Simulation summary

According to r2SCAN+rVV10, Ruddlesden-Popper Sr5Ti4O13 with 2 Sr replaced by La and 2 Ti replaced by Al per 2 formula units (most stable configuration found, cell and ions fully relaxed, P-1 symmetry) (remark: not checked against measurements; its symmetry isn't settled) has a mean Al–X distance (X = bonded atom) of 1.908 Å, a shortest Al–ligand distance of 1.881 Å, an Al effective coordination number of 6, a max. Al displacement from ideal site of 0.00 Å and a max. O displacement from ideal site of 0.16 Å.